Within HSE06, RbAuC<sub>2</sub> (P4<sub>2</sub>/mmc) is found to have a formation enthalpy of 0.17 eV atom⁻¹.

Ba2LiO2F (R-3m) was studied in PBEsol, where its effective mass of electrons equals 0.53 m_0.

Within PET-OMat-S (machine-learned potential), InCu<sub>2</sub>Sn<sub>4</sub> (R-3m) (remark: without LO-TO splitting) is found to have a highest optical phonon frequency at Γ of 140 cm^-1.

Within PET-OMAD-S (machine-learned potential), Cu<sub>3</sub>AgTiTe<sub>4</sub> (I222) (-2.4% biaxial strain in the (001) plane) is found to have a cell volume per atom of 23.7 Å³ per atom.